Computed values

formula & symmetry & theory & magnetic moment per atom [μB per atom] \\
\hline
Li3IrPt4 & P3m1 & r2SCAN+rVV10 & 0.00 \\